According to RPBE//rev-vdW-DF2, the reaction CH3C(CH2)C(CH3)CH2O* → CH3C(CH2)C(CH3)CHO* + H* on Ru(10-15) has an activation barrier from the adsorbed reactant of 0.84 eV.